B(OMe)3 adsorbed on α-cristobalite SiO2(101) with 4.9 single silanols per nm², coverage 0.61 per nm², intact
functional: r2SCAN+rVV10
remark: this method missed its lab check
E_ads (negative for stable adsorption): -0.95 eV

GaMe3 adsorbed on Si(111), with one H on each top Si atom, coverage 0.87 per nm², intact
functional: RPBE-D3//r2SCAN+rVV10
remark: not checked against measurements
E_ads (negative for stable adsorption): -0.36 eV

Sb(NMe2)3 adsorbed on hydroxylated α-Al2O3(0001), with 15.3 bridging OH per nm², coverage 0.73 per nm², intact
functional: rev-vdW-DF2//r2SCAN+rVV10
remark: not checked against measurements
E_ads (negative for stable adsorption): -0.76 eV